Computed values

When CuHg2GaTe2SeS [P1] is calculated with GGA-PBEsol, the volume is 26.6 Å³ per atom.